DFT results

C16 Zr2Ni
functional: r2SCAN
imaginary part of the interband dielectric function at 0.5 eV: 121
imaginary part of the interband dielectric function at 0.75 eV: 87
imaginary part of the interband dielectric function at 1 eV: 59
imaginary part of the interband dielectric function at 1.25 eV: 45
imaginary part of the interband dielectric function at 1.5 eV: 32
imaginary part of the interband dielectric function at 2 eV: 21

Ni6GeSb (Pmm2)
functional: r2SCAN
imaginary part of the interband dielectric function at 0.5 eV: 52
imaginary part of the interband dielectric function at 0.75 eV: 36
imaginary part of the interband dielectric function at 1 eV: 29
imaginary part of the interband dielectric function at 1.25 eV: 26
imaginary part of the interband dielectric function at 1.5 eV: 21
imaginary part of the interband dielectric function at 2 eV: 14

SrCa2Au3 (Cmmm)
functional: r2SCAN
imaginary part of the interband dielectric function at 3 eV: 8.3
imaginary part of the interband dielectric function at 5 eV: 5.5

ScMgRh2 (P4/mmm)
functional: r2SCAN
imaginary part of the interband dielectric function at 0.5 eV: 17
imaginary part of the interband dielectric function at 0.75 eV: 54
imaginary part of the interband dielectric function at 1 eV: 32
imaginary part of the interband dielectric function at 1.25 eV: 24
imaginary part of the interband dielectric function at 1.5 eV: 19
imaginary part of the interband dielectric function at 2 eV: 13

La4ON3 (Pm-3m)
functional: r2SCAN
imaginary part of the interband dielectric function at 0.5 eV: 4.6
imaginary part of the interband dielectric function at 0.75 eV: 0.94
imaginary part of the interband dielectric function at 1 eV: 0.40
imaginary part of the interband dielectric function at 1.25 eV: 0.28
imaginary part of the interband dielectric function at 1.5 eV: 0.28
imaginary part of the interband dielectric function at 2 eV: 2.4

AcReH9 (P63/mmc)
functional: r2SCAN
imaginary part of the interband dielectric function at 0.5 eV: 0.45
imaginary part of the interband dielectric function at 0.75 eV: 2.3
imaginary part of the interband dielectric function at 1 eV: 3.8
imaginary part of the interband dielectric function at 1.25 eV: 4.1
imaginary part of the interband dielectric function at 1.5 eV: 2.9
imaginary part of the interband dielectric function at 2 eV: 3.2

LaIr5P2 (Immm)
functional: r2SCAN
imaginary part of the interband dielectric function at 0.5 eV: 41
imaginary part of the interband dielectric function at 0.75 eV: 21
imaginary part of the interband dielectric function at 1 eV: 20
imaginary part of the interband dielectric function at 1.25 eV: 23
imaginary part of the interband dielectric function at 1.5 eV: 24
imaginary part of the interband dielectric function at 2 eV: 29

Tm3Pt2Ga9 (Immm)
functional: r2SCAN
imaginary part of the interband dielectric function at 3 eV: 18
imaginary part of the interband dielectric function at 5 eV: 9.1

Sc3Cu2Ga7 (R-3m)
functional: r2SCAN
imaginary part of the interband dielectric function at 3 eV: 22
imaginary part of the interband dielectric function at 5 eV: 8.8

SrGaGe2 (P-3m1)
functional: r2SCAN
imaginary part of the interband dielectric function at 3 eV: 25
imaginary part of the interband dielectric function at 5 eV: 8.8

YRu2Ge2B (P4/mmm)
functional: r2SCAN
imaginary part of the interband dielectric function at 0.5 eV: 33
imaginary part of the interband dielectric function at 0.75 eV: 26
imaginary part of the interband dielectric function at 1 eV: 22
imaginary part of the interband dielectric function at 1.25 eV: 22
imaginary part of the interband dielectric function at 1.5 eV: 18
imaginary part of the interband dielectric function at 2 eV: 11

Rh3GaB (P63/mmc)
functional: r2SCAN
imaginary part of the interband dielectric function at 0.5 eV: 25
imaginary part of the interband dielectric function at 0.75 eV: 48
imaginary part of the interband dielectric function at 1 eV: 44
imaginary part of the interband dielectric function at 1.25 eV: 24
imaginary part of the interband dielectric function at 1.5 eV: 26
imaginary part of the interband dielectric function at 2 eV: 26

NbFeCoIn (F-43m)
functional: r2SCAN
imaginary part of the interband dielectric function at 3 eV: 23
imaginary part of the interband dielectric function at 5 eV: 8.3

TiTa3Nb4 (P4/mmm)
functional: r2SCAN
imaginary part of the interband dielectric function at 3 eV: 18
imaginary part of the interband dielectric function at 5 eV: 20

Y3Pd5Al (Imma)
functional: r2SCAN
imaginary part of the interband dielectric function at 0.5 eV: 73
imaginary part of the interband dielectric function at 0.75 eV: 44
imaginary part of the interband dielectric function at 1 eV: 35
imaginary part of the interband dielectric function at 1.25 eV: 26
imaginary part of the interband dielectric function at 1.5 eV: 21
imaginary part of the interband dielectric function at 2 eV: 14

HfRu6Al5 (Immm)
functional: r2SCAN
imaginary part of the interband dielectric function at 3 eV: 11
imaginary part of the interband dielectric function at 5 eV: 9.3